Calculated properties

Task: estimate the LAK on r2SCAN geometries result for an O atom (bonded to 2 In and 2 Zn; 2.90 Å from the defect) at interstitial H (charge +1; as a hydroxyl; nearest metals Ga at 2.4 Å, In at 2.7 Å, Ga at 2.8 Å, Zn at 2.9 Å and Ga at 2.9 Å) in amorphous InGaZnO4 of low density (5.53 g/cm³) (remark: such values missed their lab check; a learned potential made the glass).
Answer: quadrupole coupling C_Q of ¹⁷O -3.85 MHz

Task: estimate the rev-vdW-DF2 result for an ordered monolayer of the thiol C11H24OS (R-SH → RS* + ½ H2, R = 11-hydroxyundecyl) on clean Cu(111) (packing density 4.55 molecules/nm², 1 per supercell) (remark: without the metal adatoms that real thiolates bind).
Answer: number of gauche bonds in the tails 0 per cell, mean number of bonds to the surface 2 per molecule and mean bond length from the molecule's S to the surface's Cu 2.29 Å

Q: What does RPBE//rev-vdW-DF2 give for the reaction CC(O)CHC(C)O* → CC(O)CHCO* + C* on Mo(111) (remark: not checked against measurements)?
A: The reaction energy (each species adsorbed separately) is -0.33 eV.

Task: estimate the PBE0-D3(BJ)//ωB97X-D3(BJ) result for the gas-phase dissociative ionization e⁻ + BBr3(SMe2) → BBr3⁺ + Me2S + 2 e⁻ (remark: not checked against measurements).
Answer: thermochemical threshold energy at 0 K 11.12 eV

Task: estimate the r2SCAN+rVV10 result for WF6 on amorphous SiO2 (4.1 F per nm²) (molecular adsorption, coverage 0.69 nm⁻²) (remark: not checked against measurements; one small patch, and a learned potential made the glass; the surface is metastable, as it has a lower form).
Answer: adsorption energy (negative if bound) -0.51 eV

Task: estimate the RPBE ΔSCF on r2SCAN+rVV10 geometries result for a surface Ru atom (bonded to 9 Ru, and to O of the adsorbate; 1.2 Å below the adsorbate-free surface's top heavy atom) beside intact adsorbed CF3COOH on O-precovered Ru(0001) (0.25 ML, hcp sites, 2×2) (at a coverage of 0.99/nm²) (remark: its lab check passed, but had no case like this).
Answer: core-level Ru 3d5/2 binding energy (from the Fermi level, calibrated to one measured line) 279.75 eV and core-level Ru 3d5/2 binding-energy shift (relative to the substrate's own line) -0.25 eV

Q: What does ωB97X-D3(BJ) give for gaseous RuF5⁻ (quintet, anion of: ruthenium pentafluoride) (remark: a ground state's spin is unsure)?
A: The Hirshfeld charge on the Ru atom is 0.76 e, the least positive Hirshfeld charge on one F atom is -0.40 e, the most positive Hirshfeld charge on one F atom is -0.34 e, the Hirshfeld spin population on the Ru atom is 3.06, the lowest Hirshfeld spin population on one F atom is 0.16 and the highest Hirshfeld spin population on one F atom is 0.31.

Q: What does r²SCAN give for cleavage on the (111) plane of TaC in Fm-3m, #225 (separated into stepped faces in a 6.31 Å by 6.31 Å, 60° simulation cell) (remark: not checked against measurements)?
A: The relaxed work of separation (both faces together, for the lowest structure found in r2SCAN) is 6.37 J/m².